Task: estimate the r2SCAN result for CaSn2Se3 (Immm, No. 71) (applied [001]–[010] shear of +0.75%) (remark: doubtful: the cell may not be fully relaxed; without LO-TO splitting).
Answer: top zone-centre optical mode 186 1/cm

Task: estimate the PET-OMAD-S (machine-learned potential) result for In6P4AsSb (P3m1) (remark: without LO-TO splitting).
Answer: top zone-centre optical mode 317 1/cm

Q: What does HSE06 give for MgTiGa2 (P4/mmm) (-0.8% uniaxial strain along [001]) (remark: without LO-TO splitting)?
A: The top zone-centre optical mode is 328 1/cm.

Q: What does PET-OMat-S (machine-learned potential) give for In5N2As3 (I-4m2, No. 119) (remark: without LO-TO splitting)?
A: The top zone-centre optical mode is 425 1/cm.

Task: estimate the HSE06 result for YCoGa2 (Cmcm, No. 63) (remark: without LO-TO splitting).
Answer: top zone-centre optical mode 230 1/cm

Q: What does SevenNet-l3i5 (machine-learned potential) give for Sr2As2O2Te3 (C2/m, No. 12) (remark: without LO-TO splitting)?
A: The top zone-centre optical mode is 602 1/cm.

Q: What does PBEsol give for WGe2 (I4/mmm) (-1% uniaxial strain along [110]) (remark: without LO-TO splitting)?
A: The top zone-centre optical mode is 269 1/cm.

Task: estimate the PET-OMAD-S (machine-learned potential) result for AlPSSe3 (P1) (remark: without LO-TO splitting).
Answer: top zone-centre optical mode 498 1/cm

Q: What does SevenNet-0 (machine-learned potential) give for Pt2AgZn (Pmm2) (remark: without LO-TO splitting)?
A: The top zone-centre optical mode is 162 1/cm.

Q: What does optB88-vdW give for rock-salt TlBr (Fm-3m) (remark: without LO-TO splitting)?
A: The top zone-centre optical mode is 67 1/cm.
Measurements on TlBr (Pm-3m) find a zone-centre TO phonon of 43 cm⁻¹ (infrared reflectivity oscillator fit).

Task: estimate the PBEsol result for CoAl7 (P2/m) (remark: without LO-TO splitting).
Answer: top zone-centre optical mode 413 1/cm

Q: What does r2SCAN give for WAl (Fd-3m, No. 227) (remark: without LO-TO splitting)?
A: The top zone-centre optical mode is 359 1/cm.

Q: What does SevenNet-l3i5 (machine-learned potential) give for Sn2Pb2S3Se (Cm) (remark: without LO-TO splitting)?
A: The top zone-centre optical mode is 216 1/cm.

Task: estimate the MACE-MPA-0 (machine-learned potential) result for NbRhCo4 (F-43m, No. 216) (remark: without LO-TO splitting).
Answer: top zone-centre optical mode 282 1/cm

Task: estimate the PBEsol result for CdSiAsP (I212121) (remark: without LO-TO splitting).
Answer: top zone-centre optical mode 458 1/cm

Q: What does r2SCAN give for Ti4NbCo (P4/mmm, No. 123) (applied [001]–[100] shear of +4.5%) (remark: without LO-TO splitting)?
A: The top zone-centre optical mode is 308 1/cm.

Q: What does r2SCAN give for BaScPdCd (R3m, No. 160) (remark: without LO-TO splitting)?
A: The top zone-centre optical mode is 214 1/cm.

Q: What does EAM (force field) give for γ-MoNi3 (remark: doubtful: it relaxed to a cell whose proportions differ from the given one's by over 8%; without LO-TO splitting)?
A: The top zone-centre optical mode is 304 1/cm.

Q: What does HSE06 give for Ta2NbAsN2 (Amm2, No. 38) (remark: without LO-TO splitting)?
A: The top zone-centre optical mode is 524 1/cm.

Task: estimate the PBEsol result for Ba3Zr2PbO9 (P-3m1, No. 164) (under biaxial strain of -2.25% in the (0001) plane, other dimensions fixed) (remark: without LO-TO splitting).
Answer: top zone-centre optical mode 828 1/cm

Q: What does PBEsol give for Na2AgAsTe4 (I-4, No. 82) (remark: without LO-TO splitting)?
A: The top zone-centre optical mode is 214 1/cm.

Task: estimate the vdW-DF-C09 result for Cs2NaCdF6 (Fm-3m, No. 225) (at p = 4 GPa) (remark: without LO-TO splitting).
Answer: top zone-centre optical mode 466 1/cm

Q: What does HISS give for ordered Ge0.5Si2.5C (Pmm2, No. 25) (remark: without LO-TO splitting)?
A: The top zone-centre optical mode is 727 1/cm.

Task: estimate the PBEsol result for Ag4Al3 (Immm, No. 71) ((001) biaxial strain, ε = -2%) (remark: without LO-TO splitting).
Answer: top zone-centre optical mode 293 1/cm